Calculated properties

| Compound | Case | Method | Remark | Et − Ev (-1/-3), a-Si3N4 [eV] | Trap level (-1/-3) below EC of a-Si3N4 [eV] | Et − Ev (-1/-3), a-SiO2 [eV] | Trap level (-1/-3) below EC of a-SiO2 [eV] |
|---|---|---|---|---|---|---|---|
| V_N near the SiO2/Si3N4 interface | 3.1 Å from interface 1 in a-Si3N4, coordinated by 3 Si | HSE06 | one site in one model; not converged with the cell's size; this method missed its lab check | 3.38 | 1.06 | 5.80 | 1.68 |